First-principles data

triclinic rhenium ditelluride [P$\bar{1}$], elements: metals / r2SCAN+rVV10 (remark: another defect is cheaper) / formation energy E$_{f}$ of the most favorable swap defect between two different elements: 5.94 eV